First-principles data

| Compound | Symmetry | Functional | Result |
|---|---|---|---|
| C20H20CdN2O8 | #2 | r2SCAN+rVV10 | electrons per atom (filled shells, N 2p) 3.4; band centre from the valence band top (filled shells, N 2p) -4.79 eV; electrons per atom (filled shells, H 1s) 0.6; band centre from the valence band top (filled shells, H 1s) -6.46 eV; electrons per atom (filled shells, Cd 4d) 10; band centre from the valence band top (filled shells, Cd 4d) -6.74 eV |
| ordered Hf0.25Zr0.75Ru | #166 | r²SCAN | electrons per atom (filled shells, Hf 5d) 2.8; band centre from the Fermi level (filled shells, Hf 5d) -3.01 eV; electrons per atom (filled shells, Zr 4d) 2.9; band centre from the Fermi level (filled shells, Zr 4d) -3.00 eV; electrons per atom (filled shells, Ru 4d) 7.4; band centre from the Fermi level (filled shells, Ru 4d) -2.84 eV |
| Cs2KCrCl6 | Fm-3m | r2SCAN+U+rVV10 | electrons per atom (filled shells, Cl 3p) 5.6; band centre from the valence band top (filled shells, Cl 3p) -1.25 eV |
| CoPdGe2 | #26 | r²SCAN | electrons per atom (filled shells, Ge 4p) 2.7; band centre from the Fermi level (filled shells, Ge 4p) -3.86 eV |
| Ca3Au2Zn | #123 | r²SCAN | electrons per atom (filled shells, Au 5d) 9.9; band centre from the Fermi level (filled shells, Au 5d) -4.69 eV; electrons per atom (filled shells, Zn 3d) 10; band centre from the Fermi level (filled shells, Zn 3d) -7.22 eV |
| C18H6F18N2 | #2 | r2SCAN+rVV10 | electrons per atom (filled shells, C 2p) 2.2; band centre from the valence band top (filled shells, C 2p) -5.71 eV; electrons per atom (filled shells, H 1s) 0.7; band centre from the valence band top (filled shells, H 1s) -5.56 eV; electrons per atom (filled shells, N 2p) 3.6; band centre from the valence band top (filled shells, N 2p) -3.09 eV |
| magnesium hafnate | #63 | r²SCAN | electrons per atom (filled shells, Hf 5d) 1.8; band centre from the valence band top (filled shells, Hf 5d) -3.62 eV; electrons per atom (filled shells, O 2p) 5.1; band centre from the valence band top (filled shells, O 2p) -2.51 eV |
| Ga2SnCl8 | #12 | r2SCAN+rVV10 | electrons per atom (filled shells, Cl 3p) 5.4; band centre from the valence band top (filled shells, Cl 3p) -2.12 eV |
| PrZnGa | #194 | r²SCAN | electrons per atom (filled shells, Pr 5d) 2.3; band centre from the Fermi level (filled shells, Pr 5d) -1.92 eV; electrons per atom (filled shells, Zn 3d) 9.9; band centre from the Fermi level (filled shells, Zn 3d) -7.35 eV; electrons per atom (filled shells, Ga 4s) 1.3; band centre from the Fermi level (filled shells, Ga 4s) -6.27 eV |
| Hf6BBi2 | #189 | r²SCAN | electrons per atom (filled shells, Hf 5d) 3.1; band centre from the Fermi level (filled shells, Hf 5d) -2.12 eV; electrons per atom (filled shells, B 2p) 2.6; band centre from the Fermi level (filled shells, B 2p) -2.96 eV; electrons per atom (filled shells, Bi 6s) 1.5; band centre from the Fermi level (filled shells, Bi 6s) -12.33 eV |
| La2Ir2Si | #15 | r²SCAN | electrons per atom (filled shells, Si 3p) 2.7; band centre from the Fermi level (filled shells, Si 3p) -3.62 eV |
| CoTi3V2(PO4)6 | #1 | r2SCAN+U | electrons per atom (filled shells, P 3p) 1.0; band centre from the valence band top (filled shells, P 3p) -7.45 eV; electrons per atom (filled shells, O 2p) 5.0; band centre from the valence band top (filled shells, O 2p) -5.23 eV |